Simulation summary

crystal & system & theory & remark & energy of molecular adsorption, with negative values meaning bound [eV] \\
\hline
amorphous Al2O3 with 7.2 OH per nm² & H2 adsorbed on a full inhibitor layer of iodoethane (bound by EtI + H* → C2H5* + HI; 4.5 per nm²), 1.11 nm² cell & rev-vdW-DF2//r2SCAN+rVV10 & r2SCAN+rVV10 missed its lab check on layers' densities and losses; one patch of a glass that a learned potential made; the slab has a lower form & -0.11 \\
bare Mo(110) & MoO2Br2 adsorbed on a full inhibitor layer of bis(dimethylamino)dimethylsilane (bound by SiMe2(NMe2)2 → SiC6H17N2* + ½ H2; 2.0 per nm²), less one molecule per cell,, 1.54 nm² cell & optB88-vdW//r2SCAN+rVV10 & not checked against measurements & -5.55 \\